HSEsol run on SnBa2TeS6 [No. 31] (remark: doubtful: it includes the strain energy of another functional's geometry) finished: formation energy referenced to the Pnma phases of BaTeS3 and BaSnS3 = 53.55 meV/atom
r²SCAN run on Sn3Ba4TeS12 [No. 6] (remark: doubtful: it includes the strain energy of another functional's geometry) finished: formation energy referenced to the Pnma phases of BaTeS3 and BaSnS3 = 23.68 meV/atom